An In atom (bonded to 6 O at 2.10 to 2.39 Å) in InGaZnO4 in a low-density amorphous state at 5.24 g/cm³ (defect-free, quenched sample 7) was studied in LAK on r2SCAN geometries (remark: such values missed their lab check, which had only other elements; a learned potential made the glass), where its quadrupole coupling C_Q of ¹¹⁵In equals 139 MHz.